formula; case; functional; remark; result
tetragonal (P42/nmc) Hf0.5Zr0.5O2 with Ti on 6.25% of the cation sites; clamped to the polar phase's (001) plane at -3% biaxial strain, in its own lowest orientation, one quasi-random Hf15Zr15Ti2O64 cell; r2SCAN+rVV10; the tetragonal cell is distorted, and is tetragonal only on average; "average dynamical charge of Ti, Born (transverse) 5.13 e; average dynamical charge of Hf, Born (transverse) 5.31 e; average dynamical charge of Zr, Born (transverse) 5.39 e; average dynamical charge of O, Born (transverse) -2.67 e"
monoclinic (P21/c) ZrO2 with Ti on 6.25% of the cation sites; clamped to the polar phase's (001) plane at +3% biaxial strain, in its own lowest orientation, one quasi-random Zr30Ti2O64 cell; r2SCAN+rVV10; -; "average dynamical charge of Ti, Born (transverse) 5.15 e; average dynamical charge of Zr, Born (transverse) 5.31 e; average dynamical charge of O, Born (transverse) -2.65 e"
monoclinic HfO2 (P21/c) alloyed with Ti at 6.25% of the metal sites; -2% biaxial strain relative to the polar phase's (111) plane, lowest-energy orientation for this phase, one Hf30Ti2O64 SQS cell; r2SCAN+rVV10; the monoclinic phase is strongly distorted; "average dynamical charge of Ti, Born (transverse) 5.23 e; average dynamical charge of Hf, Born (transverse) 5.19 e; average dynamical charge of O, Born (transverse) -2.60 e"
calcium- and titanium-codoped wurtzite Al0.67Sc0.33N, with 2.08% and 2.08% of cation sites occupied, respectively; σ = 0, single SQS configuration, Al30Sc16TiCaN48; r2SCAN+rVV10; -; "mean in-plane Born effective charge of Ti (plane normal to c) 3.45 e; Z*33(Ti), mean, with axis 3 along c 4.15 e; mean in-plane Born effective charge of N (plane normal to c) -2.77 e; Z*33(N), mean, with axis 3 along c -2.95 e"